Formula; Symmetry; Case; Theory; Remark; Equilibrium Ea for Ir-vacancy-assisted diffusion from the ground-state site, Ir-rich [eV]; Activation energy for Ir-vacancy-mediated diffusion at equilibrium under O-rich conditions, referenced to the most stable site [eV]
IrO₂; #136; solute In atoms, Δμi ≤ 0 and vacancy E_f ≥ 0 as the only bounds on the rich limits, no limits from other compounds; optB86b-vdW on r2SCAN geometries; the same calculation in r2SCAN missed its lab check; 7.53; 4.69